DFT results

Formula & Space group & System & Theory & Remark & Result \\
\hline
rhombohedral MgAu$_{4}$CuAl$_{2}$ & R-3m, rhombohedral & (10-10)-oriented surface, 3.9 Å film & r²SCAN & - & mean distance to the nearest neighbour 2.574 Å; distance between the film's outermost nuclei 3.138 Å; shortest distance between two atoms 2.475 Å \\
trigonal Ga$_{3}$BN$_{2}$P$_{2}$ & P3m1, trigonal & neutral nitrogen monovacancy (next to 4 Ga), 32-atom cell & DFT-LDA & - & density of states within about 0.4 eV of the Fermi level 0.112 states/eV per atom \\
tetragonal YbAu$_{2}$Si$_{2}$ & I4/mmm, tetragonal & (100)-oriented surface, 10.6 Å film & SG4 & - & work function 4.31 eV \\
AuAsO4 & I-4 & - & r2SCAN+D3(BJ) & - & hole mass (harmonic mean over directions) 3.607 m_e \\
CoNiSi & Pnma & Mo substituting for Co, 1 in 8 & PET-OMat-S (machine-learned potential) & - & substitution energy 0.99 eV \\
monoclinic Ti$_{3}$Se$_{4}$ & C2/m, monoclinic & (010)-oriented surface, 6.9 Å film & PET-MAD-S 1.6 (machine-learned potential) & - & surface energy 0.80 J/m2 \\
Hf3TiC2N2 & P4/mmm & neutral N-on-C antisite (next to 6 Hf), 32-atom cell & GGA-PBEsol & - & density of states within about 0.4 eV of the Fermi level 0.299 states/eV per atom \\
MoWRe2S4Te4 & Cm & - & r2SCAN+SOC & doubtful: it includes the strain energy of another functional's geometry & formation energy -0.36 eV/atom \\